{"compound": "bare (110) face of molybdenum", "system": "reaction phenol → C6H5O* + H* (by C-H scission), 1.12 nm² cell, gas at 10 Pa", "method": "transition-state theory on rev-vdW-DF2//r2SCAN+rVV10", "remark": "this method missed its lab check on sticking probabilities; with estimated vibrations", "log10 of the first-order rate constant for reaction of the adsorbed species, in s⁻¹, at 250 °C": 5.7}
{"compound": "methylated amorphous SiO2 (a model of SiOCH), with 2.8 Si-CH3 and 1.4 OH per nm², carrying the product of O-H* + Ru(cymene)(chd) → O-Ru(cymene)(chd·H)*", "system": "reaction Ru(cymene)(chd·H)* + H2 → RuH(cymene)(chd·H)* + H* (with that H on an atom that held the fragment), 1.45 nm² cell, gas at 10 Pa", "method": "transition-state theory on optB88-vdW//r2SCAN+rVV10", "remark": "not checked against measurements; a lower path may exist; one patch of a glass that a learned potential made; the slab may have a lower form; with estimated vibrations", "log10 of the first-order rate constant for reaction of the adsorbed species, in s⁻¹, at 250 °C": 1.2}
{"compound": "a-HfO2 with an OH site density of 6.7 sites/nm²", "system": "reaction O-H* + HfCp2Me2 → O-Hf(C5H5)Me2* + CpH (HfCp2Me2 = bis(cyclopentadienyl)dimethylhafnium), 1.19 nm² cell, gas at 10 Pa", "method": "transition-state theory on rev-vdW-DF2//r2SCAN+rVV10", "remark": "this method missed its lab check on sticking probabilities; one patch of a glass that a learned potential made; with estimated vibrations", "log10 of the first-order rate constant for reaction of the adsorbed species, in s⁻¹, at 250 °C": -0.5}
{"compound": "bare (0001) face of ruthenium", "system": "reaction SiH2(NEt2)2 → SiH2(NEt2)2* (between the inhibitors; SiH2(NEt2)2 = bis(diethylamino)silane) at a full inhibitor layer of (dimethylamino)trimethylsilane (bound by SiMe3(NMe2) → SiC5H14N* + ½ H2; 1.9 per nm²), 1.57 nm² cell, gas at 10 Pa", "method": "transition-state theory on optB88-vdW//r2SCAN+rVV10", "remark": "not checked against measurements; from a constrained structure, not a true saddle; the inhibitors move aside, over an unknown barrier; the top may be a constrained point on the way into the layer; with estimated vibrations", "log10 of the first-order rate constant for reaction of the adsorbed species, in s⁻¹, at 250 °C": 7.8}
{"compound": "amorphous Al2O3 surface with 7.2 F atoms per nm²", "system": "reaction aniline → NHPh* + H* (by N-H scission), 1.11 nm² cell, gas at 10 Pa", "method": "transition-state theory on optB88-vdW//r2SCAN+rVV10", "remark": "r2SCAN+rVV10 missed its lab check on sticking probabilities; includes a rearrangement of the surface; one patch of a glass that a learned potential made; the slab has a lower form; with estimated vibrations", "log10 of the first-order rate constant for reaction of the adsorbed species, in s⁻¹, at 250 °C": -4.3}
{"compound": "amorphous Si3N4 with 4.3 NH2 and 4.3 NH per nm²", "system": "reaction NH2* + BuNH2 → C4H10N* + NH3 (BuNH2 = butylamine), 1.16 nm² cell, gas at 10 Pa", "method": "transition-state theory on rev-vdW-DF2//r2SCAN+rVV10", "remark": "this method missed its lab check on sticking probabilities; a higher saddle may lie on the way; its edge-sharing tetrahedra may be unusually reactive; one patch of a glass that a learned potential made; the slab has a lower form; with estimated vibrations", "log10 of the first-order rate constant for reaction of the adsorbed species, in s⁻¹, at 250 °C": -2.5}
{"compound": "pristine TiN(100)", "system": "reaction Ru(dmbd)(CO)3 → Ru(CO)3* + dmbd* (Ru(dmbd)(CO)3 = tricarbonyl(2,3-dimethylbutadiene)ruthenium) at a full inhibitor layer of acetylacetone (enol) (bound by Hacac → C5H7O2* + ½ H2; 3.4 per nm²), less one molecule per cell,, 1.78 nm² cell, gas at 10 Pa", "method": "transition-state theory on optB88-vdW//r2SCAN+rVV10", "remark": "not checked against measurements; from a constrained structure, not a true saddle; its electronic state is in doubt; with estimated vibrations", "log10 of the first-order rate constant for reaction of the adsorbed species, in s⁻¹, at 250 °C": -14.9}
{"compound": "bare W(110)", "system": "reaction [C4H7O]* + Ru(EtCp)2 → EtCp* + [C4H7O]Ru(EtCp)* (Ru(EtCp)2 = bis(ethylcyclopentadienyl)ruthenium) at a full inhibitor layer of butanal (bound by butanal → C4H7O* + ½ H2; 4.0 per nm²), 1.48 nm² cell, gas at 10 Pa", "method": "transition-state theory on optB88-vdW//r2SCAN+rVV10", "remark": "not checked against measurements; from a constrained structure, not a true saddle; with estimated vibrations", "log10 of the first-order rate constant for reaction of the adsorbed species, in s⁻¹, at 250 °C": -39.7}
{"compound": "AlN(0001), with NH2 on three in four of the top Al atoms and NH3 on the rest", "system": "reaction N-H* + Ru(PhEt)(Et-chd) → N-Ru(PhEt)(Et-chd·H)* (Ru(PhEt)(Et-chd) = (1-ethyl-1,4-cyclohexadiene)(ethylbenzene)ruthenium), 1.00 nm² cell, gas at 10 Pa", "method": "transition-state theory on optB88-vdW//r2SCAN+rVV10", "remark": "r2SCAN+rVV10 missed its lab check on sticking probabilities; a lower path may exist; crowded by its periodic images; the polar slab has an unscreened field; with estimated vibrations", "log10 of the first-order rate constant for reaction of the adsorbed species, in s⁻¹, at 250 °C": -15.7}
{"compound": "a-Ta2O5 with an OH site density of 4.7 sites/nm²", "system": "reaction O-H* + MoO2Cl2 → O-MoOCl2(OH)* at a full inhibitor layer of trimethoxy(propyl)silane (bound by Si(nPr)(OMe)3 + H* → SiC5H13O2* + CH4O; 1.6 per nm²), 1.27 nm² cell, gas at 10 Pa", "method": "transition-state theory on HSE06-D3(BJ)//r2SCAN+rVV10", "remark": "not checked against measurements; one patch of a glass that a learned potential made; the slab has a lower form; with estimated vibrations", "log10 of the first-order rate constant for reaction of the adsorbed species, in s⁻¹, at 400 °C": 2.1}
{"compound": "2×1 reconstruction of Si(100) with one OH and one H coadsorbed on each dimer and OH at the same end of every dimer in a row", "system": "reaction O-H* + MoO2Cl2 → O-MoOCl2(OH)*, 1.18 nm² cell, gas at 10 Pa", "method": "transition-state theory on rev-vdW-DF2//r2SCAN+rVV10", "remark": "this method missed its lab check on sticking probabilities; a higher saddle may lie on the way; an unconfirmed saddle; from a constrained structure, not a true saddle; with estimated vibrations", "log10 of the first-order rate constant for reaction of the adsorbed species, in s⁻¹, at 250 °C": 3.4}